First-principles data

## wurtzite AlN (space group P63mc), vacancy–Y complex (V_N–Y_Al), charge +2, spin 1/2, about Cs symmetry, nucleus: N with 4 Al at 1.82 to 1.91 Å, 1.82 Å from the atom with the most spin, mean of 2 alike
r²SCAN on HSE06 geometries results
remark: in a test radical the isotropic part was over 25% off the all-electron value
isotropic ¹⁴N hfcc: 6.17 MHz
¹⁴N dipolar HFCC A_dip (A∥ = A_iso + 2A_dip): 1.71 MHz